| Formula | Space group | System | Functional | Result |
|---|---|---|---|---|
| GaCuCd4O6 | P2/m | under 1.5 GPa pressure | PBEsol | longest center-to-vertex distance in the Ga coordination polyhedron 1.917 Å; volume change -1.580 % |
| AlGa4P5 | Cm | (001) in-plane biaxial strain of +2% | PBE | longest center-to-vertex distance in the Ga coordination polyhedron 2.418 Å; strain along the (001) plane normal -1.351 % |
| GaInAs2 | Aem2 | under uniaxial strain of -1% in the [001] direction | r²SCAN | longest center-to-vertex distance in the Ga coordination polyhedron 2.494 Å; average strain perpendicular to the loading direction 0.330 % |